First-principles data

reaction 2 NiCp(NO)(g) + 3 AlI3(g) + 21/2 H2(g) → Ni2Al3(s) + 2 CpH(g) + 2 NH3(g) + 2 H2O(g) + 9 HI(g)
functional: ωB97M(2) with measured sublimation enthalpies and rev-vdW-DF2's formation energy of the solid
remark: the same calculation in ωB97M-V missed its lab check
reaction enthalpy at 298 K: 0.19 eV

amorphous HfO$_2$ with 6.7 OH groups/nm², N atom (in C4H13HfN2O; bonded to 2 C and Hf) of the adsorbed product of the step O-Hf(NMe2)3* + H2O → O-Hf(NMe2)2(OH)* + HNMe2 (earlier: Hf(NMe2)4 binds at O-H and loses NMe2 as HNMe2), adsorbate coverage of 0.84 per nm²
functional: r2SCAN ΔSCF on r2SCAN+rVV10 geometries
remark: its lab check passed, but had no case like this; one small patch, and a learned potential made the glass; the product may have lower forms
BE(N 1s) relative to E$_{vac}$ of the surface prior to adsorption (single-line experimental calibration): 402.38 eV